Computed values

Crystal  Symmetry  Case  Functional  Remark  Result
In₂GeTe  I4̄2d, tetragonal  (001) plane strained biaxially by -1.6%  PET-MAD-S 1.6 (machine-learned potential)  without LO-TO splitting  top optical phonon 248 cm⁻¹
Ga2TaAsO8  Cmmm  -2.4% biaxial strain in the (010) plane  PET-MAD-S 1.6+D3(BJ) (machine-learned potential)  -  energy relative to the unstrained cell 24.55 meV/atom; mean in-plane stress, positive in tension -17.07 GPa
In₃AsSb₂  P3m1, trigonal  -  HSE06  doubtful: it includes the strain energy of another functional's geometry  energy of formation -0.25 eV per atom
NaMoCl6  R-3  +1% uniaxial strain along [0001]  r²SCAN  -  computed band gap 0.00 eV
Al₂In₂NP₃  Pmm2, orthorhombic  uniaxial strain ∥ [010]: -3%  r²SCAN  -  volume 19.7 Å³ per atom
In₂Se₅S  P1, triclinic  -  r²SCAN+D3(BJ)  -  computed smallest direct gap 0.946 eV
Fe₂BaPAs  I4mm, tetragonal  -  HSE06  -  lowest optical phonon at the zone centre (negative if imaginary) 97.66 cm⁻¹
Ga₅P₃Sb₂  R3m, rhombohedral  (112̄0) plane strained biaxially by +3%  PET-OMat-S (machine-learned potential)  without LO-TO splitting  top optical phonon 326 cm⁻¹
SiCO₄  C222₁, orthorhombic  -  r²SCAN  -  longitudinal speed of sound in a polycrystal 7.356 km/s; transverse speed of sound in a polycrystal 4.949 km/s; elastic Debye temperature 744.7 K
Ga₂Pt₂CaSr  P3̄m1, trigonal  lattice fixed to that of SrYPt₂Ga₂  vdW-DF  -  density of states within about 0.2 eV of the Fermi level 0.575 states/eV per atom
InPdPtSc  F4̄3m, cubic  (111) plane strained biaxially by -2.4%  mBEEF  -  density of states within about 0.2 eV of the Fermi level 0.433 states/eV per atom; mean Fermi velocity 7.150 10⁵ m/s; energy relative to the unstrained cell 17.00 meV/atom; mean in-plane stress, positive in tension -6.556 GPa
Ge₃S₅Te  P31m, trigonal  -  HSE06  -  computed band gap 0.80 eV
BiLaRbKSe₄  P2/m, monoclinic  -  evGW0@r²SCAN  -  computed band gap 2.80 eV
Cd₃Mg₂STe₄  R3m, rhombohedral  -  AM05  doubtful: it includes the strain energy of another functional's geometry  energy of formation -0.61 eV per atom
Ru₂VTa  P4/mmm, tetragonal  lattice fixed to that of ZrVRu₂  r²SCAN  -  net moment 0.42 μB per atom
Cd₄Mg₂Se₅Te  P3m1, trigonal  -  r²SCAN+SOC  -  hole mass (harmonic mean over directions) 0.317 m_e